Simulation summary

aqueous species Zn(C2H3N)(H2O)5²⁺, octahedral, singlet, ligand bound by 1 N; ligand, in any protonation state: acetonitrile
functional: ωB97M-V/SMD//B3LYP-D4 with no outer waters
Wiberg bond order of the Zn–N bond to the ligand: 0.15
lowest Zn–OH2 Wiberg bond index: 0.10
maximum Zn–OH₂ Wiberg bond index: 0.11